First-principles data

compound; symmetry; theory; enthalpy of mixing ΔH_mix from the Cm end members ScBrI2 and ScClI2 [meV/atom]
Sc3BrCl2I6; Cm; vdW-DF3-opt2; 0.098